Calculated properties

We ran OFR2 on Ag15HgAl8 (C2/m, no. 12) and found that its density of states within about 0.4 eV of the Fermi level is 0.257 states/eV per atom.
When a neutral native fluorine interstitial in TlTaF6 (R-3m, no. 166) (24-site supercell) is calculated with r²SCAN, the net spin moment of the cell is 1 μB and the largest spin moment on one atom is 0.495 μB.
We ran GGA-PBEsol on a (001) film of VMo (about 12 Å thick ({100} on the underlying cubic axes)) and found that its density of states within about 0.2 eV of the Fermi level is 1.284 states/eV per atom.
We ran GGA-PBEsol on a neutral aluminum monovacancy (site 3 of 4) in InAlPSb (Cm, no. 8) (32-atom cell, μi = μi(pure element)) and found that its formation energy is 2.3 eV.
We ran r²SCAN on hexagonal Mn3Sn and found that its lattice constant a is 5.766 Å and its lattice constant c is 4.601 Å. In the lab, it shows a = 5.674, c = 4.537 Å (Ni3Sn (D0_19) type, Sn-saturated at 475-635 C, X-ray diffraction).
We ran GGA-PBEsol on Cl substituting for S (site 4 of 4) in Cd4HgS4Se (P1) (1 in 16) and found that its substitution energy is 0.1 eV.
When Mg3Hf2 (R-3m, no. 166) is calculated with r²SCAN, the formation energy is 0.0 eV per atom.
When a (10-10) slab of Mg2Eu (P63/mmc, no. 194) (d_slab = 5.4 Å) is calculated with GGA-PBEsol (remark: doubtful), the density of states within about 0.2 eV of the Fermi level is 1.260 states/eV per atom.
When a (010) slab of La2PtCuGe4 (Amm2, no. 38) (d_slab = 6.5 Å) is calculated with GGA-PBEsol, the surface energy is 1.3 J/m².
We ran r2SCAN+rVV10 on a neutral manganese antisite on the vanadium site in VMnAl2 (P4/mmm, no. 123) (32-site supercell) (remark: doubtful) and found that its density of states within about 0.4 eV of the Fermi level is 0.512 states/eV per atom, its spin polarisation near the Fermi level is -22.54 %, its net spin moment of the cell is 27.75 μB and its largest spin moment on one atom is 3.293 μB.
When a neutral native fluorine interstitial in ScMoO4F (C2/m, no. 12) (28-site supercell) is calculated with r²SCAN, the theoretical widest gap near the Fermi level is 2.967 eV.
We ran BEEF-vdW on a silver-for-indium substitution in Ca2Zn3In (Cm, no. 8) (1 of 4 replaced) and found that its density of states within about 0.4 eV of the Fermi level is 0.518 states/eV per atom.
When ordered InSe0.5S0.5 (Imm2, no. 44) is calculated with rVV10 (remark: without LO-TO splitting), the highest zone-center phonon frequency is 270 cm⁻¹.
When a (10-10) slab of TiNb2Mo4Al (R-3m, no. 166) (d_slab = 6.5 Å) is calculated with HSE, the density of states within about 0.2 eV of the Fermi level is 0.842 states/eV per atom.
We ran HSE on Li3UO4 (I4/mmm) and found that its net magnetic moment is 0.1 μB per atom.
When CaMgV4O10 (Amm2) is calculated with r²SCAN, the largest spin moment on one atom is 0.786 μB.
When Nb substituting for Ti in NiAs-type TiSe (P63/mmc) (1 in 18) is calculated with TM, the density of states within about 0.4 eV of the Fermi level is 0.662 states/eV per atom.
When a (101) slab of TaSn2 (I4/mcm, no. 140) (d_slab = 6.5 Å) is calculated with r²SCAN, the theoretical band gap is 0.0 eV.
When an antimony-for-tin substitution in ZnIn2SnO6 (R3, no. 146) (1 of 7 replaced) is calculated with GGA-PBEsol (remark: doubtful), the substitution energy is 1.0 eV.
We ran r²SCAN on a tantalum-for-yttrium substitution in YSc4O (Cmcm, no. 63) (1 of 4 replaced) and found that its substitution energy is 0.4 eV.
When a (110) slab of ScHfIr2 (P4/mmm, no. 123) (d_slab = 4.4 Å) is calculated with HSE (remark: doubtful: it includes the strain energy of another functional's geometry), the surface energy is 1.9 J/m².
When Sc4C3 (I-43d) is calculated with GGA-PBEsol, the theoretical gap between filled and empty levels is 0.191 eV.
When PbSiGe2 (Amm2, no. 38) is calculated with r²SCAN, the density of states within about 0.4 eV of the Fermi level is 0.084 states/eV per atom.
When a neutral zirconium monovacancy (next to 1 Hf, 12 Zn and 3 Zr) in HfZr2NbZn8 (Cm, no. 8) (36-atom cell, μi = μi(pure element)) is calculated with r2SCAN+rVV10, the formation energy is 1.8 eV.
We ran HSE on a (110) slab of Cs2TlMnCl6 (Fm-3m, no. 225) (d_slab = 7.5 Å) (remark: doubtful: it includes the strain energy of another functional's geometry) and found that its surface energy is 0.1 J/m².
We ran HSE12s on Ta5Cu (P-1, no. 2) and found that its volume is 17 Å³ per atom.
We ran r²SCAN on Sc7SnGeTe2 (Cm, no. 8) and found that its formation energy is -0.9 eV per atom.
When the (100) surface of BaIn4Bi2 (P42/mnm) (9.1 Å film) is calculated with GGA-PBEsol, the surface energy is 0.4 J/m².
When a neutral oxygen monovacancy (next to 6 Ba) in Ba4RhO6 (I4/mmm, no. 139) (33-site supercell) is calculated with GGA-PBEsol, the density of states within about 0.4 eV of the Fermi level is 0.331 states/eV per atom.
When Tl2HgBr4 (C2/m) is calculated with PET-MAD-S 1.6 (machine-learned potential) (remark: without LO-TO splitting), the highest zone-center phonon frequency is 200 cm⁻¹.
When a neutral tin monovacancy in SnSSe (C2, no. 5) (36-atom cell, μi = μi(pure element)) is calculated with GGA-PBEsol, the formation energy is 2.1 eV.
When a (10-10) slab of YbNiAl (P-62m, no. 189) (d_slab = 11.4 Å) is calculated with r²SCAN, the mean distance to the nearest neighbour is 2.612 Å, the distance between the film's outermost nuclei is 10.77 Å and the shortest distance between two atoms is 2.461 Å.